First-principles data

Al(CH2CHCH2)I2 adsorbed on Al/Ni-terminated NiAl(110) | detailed balance with unit sticking on RPBE//rev-vdW-DF2 (remark: the same calculation in rev-vdW-DF2 missed its lab check on binding energies; a bond is so stretched that an adsorbate may be little more than its pieces; some starts fell apart, so it may be short-lived) | log10 of the desorption rate constant in s⁻¹ (200 °C): 10.5 | log10 of the desorption rate constant in s⁻¹ (300 °C): 11.8 | log10 of the desorption rate constant in s⁻¹ (400 °C): 12.7
Li_i in amorphous Si2N2O, +1 charge state, average over supercells | r2SCAN+rVV10 on r2SCAN geometries (remark: not checked against measurements; a learned potential made the glass; may be too low, as a lower state was found; the guest binds to a flaw of the glass in some cells) | barrier to migrate 10 Å from its lowest site: 1.34 eV
clean W(110), full inhibitor layer of ethanol (bound by EtOH → C2H5O* + ½ H2), 1.48 nm² surface unit cell, packing density 6.7 molecules/nm² | r2SCAN+rVV10 | diameter of the widest opening once the most weakly held molecule is removed: 1.3 Å | fraction of the surface covered by the molecules' van der Waals spheres: 0.98 | diameter of the widest opening: 0.6 Å | mean height of the molecules' top atoms above the surface: 4.8 Å
bond cleavage in SiCl2CH3* yielding CH3* and SiCl2* on a hexagonal MoSi2(10-11) surface terminated by Si atoms | rev-vdW-DF2 (remark: this method missed its lab check) | activation barrier from the adsorbed reactant: 0.60 eV
Al0.83Sc0.17N in the NaCl (B1) structure containing 16.7% yttrium on the metal sites, fully relaxed, single Al32Sc8Y8N48 SQS | r2SCAN+rVV10 | mean Bader charge of Al: 2.51 e | mean Bader charge of Sc: 1.89 e | mean Bader charge of Y: 1.97 e | mean Bader charge of N: -2.32 e
one CH4 molecule on free-standing monolayer h-BN with a ten-atom hole (two fused rings) whose 8 rim atoms each carry one H, the relaxed defect's two sides differ, and one is called the upper | RPBE-D3(0) on r2SCAN+rVV10 geometries (remark: r2SCAN+rVV10 missed its lab check on the few such cases measured) | adsorption energy (in its physisorption well on the upper side, negative if bound): -0.215 eV | adsorption energy (in its physisorption well on the way out below, negative if bound): -0.212 eV
amorphous-phase Ga2O3, O atom (bonded to 3 Ga; 1.43 Å from the defect) at an O vacancy (charge +2; the missing O was bonded to 3 Ga; nearest metals Ga at 1.9 Å, Ga at 2.1 Å, Ga at 2.3 Å, Ga at 3.0 Å and Ga at 3.1 Å) | HSE06 on r2SCAN geometries (remark: such values missed their lab check; a learned potential made the glass; includes a lasting rearrangement of the glass) | quadrupole coupling C_Q of ¹⁷O: 6.53 MHz
hcp Ru [P63/mmc], Re on Ru's site next to a vacancy of Ru, in the lowest form on its migration path | PBEsol (remark: a rival form or path lies close; this method missed its lab check) | relaxation volume: -2.9 Å³
initial intermediate in aqueous-phase Ga–Sb bond breaking by HF in the Ga(OH)2(H2O)–SbH2 cluster model of GaSb, 3 further explicit waters, etchant at 1 mol/L, a path on which the metal first binds the new group; at this point: with the bond whole and a new group other than water on the metal | ωB97M-V/SMD//B3LYP-D4 | Ga-Sb Wiberg bond order (bond to the leaving group): 1 | intrinsic atomic orbital charge on the central Ga: 1.02 e | intrinsic atomic orbital charge on the leaving Sb: 0.15 e | Ga-F Wiberg bond order (new bond): 0.55
orthorhombic Hf0.5Zr0.5O2(100) on amorphous SiO2, O atom (bonded to 1 Si at 1.60 Å and 1 Zr at 2.04 Å with an angle of 103°; 0.9 Å into the amorphous SiO2 from the interface) in a stack | r2SCAN ΔSCF on HSE06 geometries (remark: atoms' shifts narrowly missed their lab check; one small model of the interface; the alloy is an ordered stand-in; includes this model's interface dipole) | core-level O 1s binding-energy shift (relative to the mean line inside the orthorhombic Hf0.5Zr0.5O2): -0.39 eV
SiCl3I adsorbed on Si/Ti-terminated C54-TiSi2(131) (axes a < b < c) | r2SCAN+rVV10//rev-vdW-DF2 (remark: the same calculation in rev-vdW-DF2 missed its lab check on binding energies; an adsorbate has partly split; some starts fell apart, so it may be short-lived) | harmonic free energy of adsorption at 10 Pa (200 °C): -0.87 eV | harmonic free energy of adsorption at 10 Pa (300 °C): -0.63 eV | harmonic free energy of adsorption at 10 Pa (400 °C): -0.38 eV
SiMe3(NMe2) adsorbed on Si(100)-(2×1), with one OH and one H on each dimer, and every OH on the same side of the row, intact molecule, surface coverage 0.85 nm^-2 | r2SCAN+rVV10 | deformation energy of the surface: 0.21 eV | deformation energy of the adsorbate: 0.04 eV | interaction energy of the deformed adsorbate and surface: -1.06 eV | nonlocal dispersion term of the adsorption energy: -0.35 eV
InGaZnO4 in a low-density amorphous state at 5.53 g/cm³, In atom (neighbours O at 2.11, 2.12, 2.13 and 2.26 Å; nearest metal In at 3.05 Å; 2.15 Å from the defect) with the most spin in its sphere at an O vacancy (charge +1; the missing O was bonded to 2 In and 1 Ga; nearest metals In at 1.9 Å, In at 2.2 Å, Ga at 2.9 Å, Ga at 3.2 Å and Zn at 3.2 Å) | r2SCAN (remark: not checked against measurements; a learned potential made the glass; this method's Ga and In couplings were 30 to 70% too small in two measured radicals; the isotropic part lacks core polarization; this form is never the stable one in HSE06) | isotropic ¹¹⁵In hyperfine coupling: 2520 MHz | principal ¹¹⁵In hyperfine value (smallest in size): 2454 MHz | principal ¹¹⁵In hyperfine value (middle in size): 2456 MHz | principal ¹¹⁵In hyperfine value (largest in size): 2649 MHz
beta-N4Si3, (P_Si + C_N) complex, net charge 0, at the N lattice position having 3 Si atoms 1.73 to 1.74 Å away | r2SCAN | Bader charge of N (one atom 3.1 Å from the defect's centre): -2.31 e | Bader charge of Si (one atom 3.2 Å from the defect's centre): 3.08 e | Bader charge of N (one atom 3.3 Å from the defect's centre): -2.31 e | Bader charge of Si (one atom 3.5 Å from the defect's centre): 3.08 e | Bader charge of N (one atom 3.6 Å from the defect's centre): -2.31 e | Bader charge of Si (one atom 3.6 Å from the defect's centre): 3.08 e
surface reaction CHC(ads) + O(ads) → C2(ads) + OH(ads) on Cu(111) | r2SCAN+rVV10//rev-vdW-DF2 (remark: not checked against measurements) | reaction energy (each species adsorbed separately): -0.08 eV
B4Ti3 [Immm, #71], (110)-oriented single crystal, current direction [1-10], completely diffuse boundary scattering at the surfaces | r2SCAN + a Boltzmann size-effect model (remark: not checked against measurements; its bulk resistivity comes from a calculation that missed its lab check) | square-wire resistivity at 295 K (5 nm wide): 40.4 μΩ cm | square-wire resistivity at 295 K (10 nm wide): 26.4 μΩ cm | square-wire resistivity at 295 K (20 nm wide): 19.3 μΩ cm
HfI3/HfSi(210) adsorption system (Si-terminated surface, crystal axes chosen so that b < c < a) | rev-vdW-DF2 (remark: this method missed its lab check) | adsorption energy (negative if bound): -4.46 eV | formation energy (against Hf(s), HI(g) and H2(g)): -6.53 eV
zinc-blende SiGe [F-43m], interstitial C, an ordered alloy, charge -1, spin 1/2, about Cs symmetry, nucleus: Si with 4 Ge at 2.40 to 2.49 Å, 5.86 Å from the atom with the most spin | PBEsol on HSE06 geometries (remark: the isotropic part lacks core polarization) | isotropic ²⁹Si hyperfine coupling a: -67.6 MHz | axial ²⁹Si hyperfine coupling b (A∥ = a + 2b): -4.45 MHz
hydroxylated (001) face of monoclinic-phase HfO2 bearing 7.6 bridging OH groups per square nanometer, surface O atom (bonded to 2 Hf, and to Mo of the adsorbate; 0.2 Å below the adsorbate-free surface's top heavy atom) beside the adsorbed product of the step O-H* + MoO2Cl2 → O-MoO2Cl* + HCl, adsorbate coverage of 0.95 per nm² | r2SCAN ΔSCF on r2SCAN+rVV10 geometries (remark: its lab check passed, but had no case like this; the product may have lower forms) | core-level O 1s binding energy (from the vacuum level of the adsorbate-free surface, calibrated to one measured line): 535.87 eV | core-level O 1s binding-energy shift (relative to the substrate's own line): 0.57 eV | initial-state part of the O 1s shift (relative to the substrate's own line): 0.57 eV | final-state (screening) part of the O 1s shift (relative to the substrate's own line): 0.00 eV
ordered In0.125Al0.875N [Cm, #8], Cr_i defect, chemically ordered alloy | r2SCAN with HSE06 band edges (remark: a lower state may be missing; an unsure finite-size correction) | zero phonon line (electron capture at charge +3): 2.35 eV | relaxation energy (electron capture at charge +3): 0.62 eV | mean phonon energy (electron capture at charge +3): 81 meV | lower bound on the Huang Rhys factor (electron capture at charge +3): 7.7 | classical barrier to nonradiative capture (electron capture at charge +3): 1.21 eV | emission width at 300 K (electron capture at charge +3): 0.55 eV
vacancy-compensated Mg-doped Pca2₁ HfO2, Mg on 9.38% of cation sites and vacancies on 4.69% of O sites, σ = 0, Hf29Mg3O61 SQS (one configuration), monodomain, direction 1 = longest axis, direction 3 = +P defined from the fluorite structure | HSE06 (remark: not checked against measurements) | elastic constant C44: 67 GPa | elastic constant C55: 62 GPa | elastic constant C66: 90 GPa
monoclinic O2Zr, (O_i + Ge_Zr) complex, charge -2, on the O site with 3 Zr at 2.05 to 2.16 Å, atom: Ge with 4 O at 1.80 to 1.84 Å, part of the defect | HSE06 ΔSCF on r2SCAN geometries (remark: such values missed their lab check) | core-level Ge 2p binding-energy shift (relative to Ge on Zr's site at charge 0): -0.01 eV
an O vacancy in amorphous In-Ga-Zn oxide (In:Ga:Zn = 4:2:3), 168-atom sample no. 6 | r2SCAN (remark: a learned potential made the glass; not checked against measurements; the RPA puts such levels lower in energy; corrected for the glass's own relaxation) | transition level below conduction band (+2/0, between each charge's most stable site): -0.49 eV
extra H atom at an interstitial site near the amorphous HfO2/amorphous In3GaZn2O8 interface, distance to interface 2 = 3.6 Å, in a-In3GaZn2O8, CN(O) = 1 at q = +1, CN(Ga) = 1 and CN(In) = 1 at q = -1 | HSE06 (remark: one site in one model; one charge is only metastable; its depth differs with its charge; this method missed its lab check) | transition level above valence band of amorphous In3GaZn2O8 (+1/-1): 3.34 eV | transition level below conduction band of amorphous In3GaZn2O8 (+1/-1): -1.08 eV | transition level above valence band of amorphous HfO2 (+1/-1): 3.45 eV | transition level below conduction band of amorphous HfO2 (+1/-1): 2.11 eV
gas-phase electron-impact dissociative ionization e + InH2(NH2) → InH(NH2)⁺ + H + 2e | ωB97M-V//ωB97X-D3(BJ) (remark: not checked against measurements; a structure keeps a stray imaginary mode) | thermochemical threshold energy at 0 K: 9.69 eV
bixbyite In2O3 [Ia-3], Zn on In's site, charge 0, spin 1/2, on the In site with 6 O at a mean 2.19 Å, about C2 symmetry, nucleus: In with 6 O at 2.12 to 2.42 Å, 2.42 Å from the atom with the most spin, mean of 2 alike | DD-PBE0 on HSE06 geometries (remark: a lower, rearranged state exists) | quadrupole coupling eQVzz/h of ¹¹⁵In: -108 MHz | net spin on the atom (in its Voronoi cell): -0.003 electrons
B20 CoSi(001) / 4 atomic planes of rock-salt TiN(001) / B20 CoSi(001) junction, lowest layer named first, shared in-plane supercell holding 1:2:1 surface cells, peak strain 2.4%, angle between close-packed rows across the lower interface 23°, across the upper 23° | r2SCAN (remark: an idealized interface) | net Bader charge per area of the lower CoSi: 1.0 e/nm² | net Bader charge per area of the TiN: -1.9 e/nm² | net Bader charge per area of the upper CoSi: 1.0 e/nm²
the gas-phase dissociative ionization e⁻ + CClBr2I → CBr2I⁺ + Cl + 2 e⁻ | r2SCAN-D4//ωB97X-D3(BJ) | thermochemical threshold energy at 0 K: 10.34 eV
D024 TiPt3 [P63/mmc], r2SCAN structure | LAK + Boltzmann transport with a constant mean free path (remark: the same calculation in r2SCAN missed its lab check) | apparent carrier density from the size of the mean Hall coefficient at 295 K: 0.168 ×10²² cm⁻³ | Hall mobility at 295 K per nm of mean free path: 5.52 cm²/(V s)
pristine TiN(100), tetrakis(dimethylamido)hafnium adsorbed on a full inhibitor layer of 3-hexyne (bound by hexyne → C6H9* + ½ H2; 2.8 per nm²), 1.78 nm² supercell, gas pressure 10 Pa | transition-state theory on optB88-vdW//r2SCAN+rVV10 (remark: not checked against measurements; its electronic state is in doubt; with estimated vibrations) | log10 of the equilibrium fractional coverage by the intact molecule, ignoring reactions (250 °C): -7.2
ZB InP, B interstitial migration, path: the lowest for long-range travel, charge +1 | HSE06 (remark: a rival form or path lies close; the same calculation in r2SCAN missed its lab check) | lowest principal value of the saddle's elastic dipole less the ground state's orientation average (positive if it expands the crystal): -6.9 eV | middle principal value of the saddle's elastic dipole less the ground state's orientation average (positive if it expands the crystal): -4.2 eV | highest principal value of the saddle's elastic dipole less the ground state's orientation average (positive if it expands the crystal): -2.2 eV
organosilicate glass (SiCOH) with CH3/Si = 1 (Si22C22O33H66 model), reaction Si-O + NH3 → Si-NH2 + H-O of one molecule with one Si-O bond, site selected as typical, Si–O distance 1.63 Å, first shell of 3 O and 1 C for the attacked Si and 2 Si for the leaving O, Si–O–Si = 133° | PBE0-D3(BJ) on r2SCAN+rVV10 geometries (remark: the glass is a bond-switching model) | calculated gap of the cell at Γ (before the molecule comes): 7.60 eV | calculated gap of the cell at Γ (with the molecule beside it, before it reacts): 7.03 eV | calculated gap of the cell at Γ (at the transition state): 6.90 eV | calculated gap of the cell at Γ (in the product): 7.06 eV